DFT results

Ga2SnGeO7 in Cm, at the lattice parameters of In2SnGeO7 / hybrid DFT (HSE06) / theoretical Eg^dir: 2.755 eV
B7N4P3 in I-4m2, +1% uniaxial strain along [100] / TASK / theoretical Eg^dir: 1.080 eV
C16H2Br2F10N4 in P-1 / GW (G0W0@HSE06) / theoretical Eg^dir: 4.916 eV
C5H9NO6S in P-1 / HSE06+D3 / theoretical Eg^dir: 4.642 eV